Crystal  Space group  Functional  Result
Ti2Ni3Al  Cmmm, #65  r2SCAN  colour parameter L* 73; CIELAB a* (+ red, − green) -3; b* -5; C* value in CIELAB color space 5
Rb3Li3As2  R-3m, #166  r2SCAN+rVV10  size of the As NMR quadrupolar coupling CQ 6.77 MHz; highest nuclear quadrupole resonance frequency of arsenic 3.38 MHz
MgPd2Au  Fm-3m  r2SCAN  spectral reflectance R(λ) at 450 nm 54 %; spectral reflectance R(λ) at 550 nm 56 %; spectral reflectance R(λ) at 633 nm 62 %; spectral reflectance R(λ) at 650 nm 64 %
Tl2HfI2Cl4  C2/m, #12  r2SCAN+rVV10  calculated minimum vertical gap between the valence and conduction bands 3.31 eV; calculated band-gap energy (incl. SOC) 2.93 eV